Calculated properties

Task: estimate the r2SCAN+U result for fresnoite-type Ba₂VSi₂O₈.
Answer: single-crystal elastic constant C11 194 GPa, single-crystal elastic constant C12 91.1 GPa, single-crystal elastic constant C13 49.4 GPa, single-crystal elastic constant C33 102 GPa, single-crystal elastic constant C44 31.8 GPa and single-crystal elastic constant C66 70.6 GPa

Q: What does r2SCAN+rVV10 give for Pt2SnS6 (space group C2/m)?
A: The single-crystal elastic constant C44 is 58.7 GPa, the single-crystal elastic constant C55 is 15.6 GPa, the single-crystal elastic constant C66 is 12.0 GPa, the single-crystal elastic constant C15 is 1.9 GPa, the single-crystal elastic constant C25 is 3.7 GPa and the single-crystal elastic constant C35 is 23.0 GPa.

Q: What does r2SCAN+rVV10 give for C₁₀H₉Mo₂N₃O₈ (space group P1̄)?
A: The single-crystal elastic constant C24 is -3.5 GPa, the single-crystal elastic constant C25 is 1.9 GPa, the single-crystal elastic constant C26 is -0.2 GPa, the single-crystal elastic constant C34 is -5.9 GPa, the single-crystal elastic constant C35 is -6.7 GPa and the single-crystal elastic constant C36 is -3.3 GPa.

Q: What does r2SCAN+U give for NiGaCrO₄ (space group Imma)?
A: The single-crystal elastic constant C44 is 106 GPa, the single-crystal elastic constant C55 is 101 GPa and the single-crystal elastic constant C66 is 72.6 GPa.

Task: estimate the r²SCAN result for Mg₇Pd₂Ga₂ (space group C2/m).
Answer: single-crystal elastic constant C46 5.6 GPa

Task: estimate the r²SCAN result for FeCoNiAl (space group F4̄3m).
Answer: single-crystal elastic constant C11 244 GPa, single-crystal elastic constant C12 152 GPa and single-crystal elastic constant C44 150 GPa

Task: estimate the r2SCAN+U result for Mg₆ZnCoO₈ (space group P4/mmm).
Answer: single-crystal elastic constant C11 303 GPa, single-crystal elastic constant C12 109 GPa, single-crystal elastic constant C13 109 GPa, single-crystal elastic constant C33 302 GPa, single-crystal elastic constant C44 137 GPa and single-crystal elastic constant C66 137 GPa

Q: What does r2SCAN+rVV10 give for Sr₆Bi₂SbP (space group P2₁/c)?
A: The single-crystal elastic constant C11 is 44.9 GPa, the single-crystal elastic constant C12 is 26.2 GPa, the single-crystal elastic constant C13 is 19.0 GPa, the single-crystal elastic constant C22 is 61.9 GPa, the single-crystal elastic constant C23 is 20.4 GPa and the single-crystal elastic constant C33 is 44.6 GPa.